DFT results

| Compound | Symmetry | Case | Theory | Result |
|---|---|---|---|---|
| Pt<sub>2</sub>SnS<sub>6</sub> | P-3m1, No. 164 | (0001) plane strained biaxially by +2% | GLLB-SC | calculated minimum direct band gap 1.234 eV |
| TiSiC2 | R3m | -1.6% uniaxial strain along [0001] | r2SCAN+D3(BJ)-ATM | lowest Γ-point phonon frequency excluding acoustic modes (imaginary reported as negative) 182.4 cm^-1 |